Calculated properties

formula; theory; adsorption energy of atomic hydrogen at the GGA-RPBE level [eV]
(010)-oriented orthorhombic molybdenum monoboride surface; RPBE; -0.11